tetragonal WMoGe2Si2(110) in P4/mmm, 9.2 Å thick film by PBEsol => density of states N(E) averaged over approximately E_F ± 0.2 eV 0.556 states/eV per atom
Co6Ni7Cu in P3m1, Ag substituting for Ni (site 6 of 7), 14.3% Ag by HSE06 (remark: doubtful: the cell isn't fully relaxed) => density of states N(E) averaged over approximately E_F ± 0.4 eV 0.354 states/eV per atom, spin polarization near E_F -35.97 %, net spin magnetization integrated over the cell 17.36 Bohr magnetons, maximum site-projected spin moment 2.171 Bohr magnetons